First-principles data

Calculations on CaPbMgO4 (space group Imma) with r²SCAN yield an electron effective mass for density of states calculations of 0.37 mₑ, an effective conduction band density of states (300 K) of 5.7e+18 cm^-3, a gap to the next-higher conduction band of 1.69 eV, a hole effective mass of 2.9 mₑ, a hole DOS mass mdh of 2.8 mₑ and an effective density of states at the valence band edge at 300 K of 1.2e+20 cm^-3. With r²SCAN+rVV10, we obtain for K2NiAs2 (space group Cmcm) an electron effective mass for density of states calculations of 1.4 mₑ, an effective conduction band density of states (300 K) of 4e+19 cm^-3, a gap to the next-higher conduction band of 0.09 eV, a hole effective mass of 1.5 mₑ, a hole DOS mass mdh of 7.5 mₑ and an effective density of states at the valence band edge at 300 K of 5.1e+20 cm^-3. With r²SCAN, we obtain for ScEu2SbO6 (space group Fm-3m) an electron effective mass for density of states calculations of 1.1 mₑ, an effective conduction band density of states (300 K) of 2.8e+19 cm^-3, an energy offset of the next same-spin conduction band of 0.31 eV, an opposite-spin CB edge relative to the overall CB minimum of 0.01 eV, a hole effective mass of 28 mₑ and a hole DOS mass mdh of 36 mₑ. Calculations on Sr2CsBr5 (space group Immm) with r²SCAN+rVV10 yield an electron effective mass for density of states calculations of 0.84 mₑ, an effective conduction band density of states (300 K) of 1.9e+19 cm^-3, a gap to the next-higher conduction band of 0.27 eV, a hole effective mass of 8.8 mₑ, a hole DOS mass mdh of 9.4 mₑ and an effective density of states at the valence band edge at 300 K of 7.2e+20 cm^-3.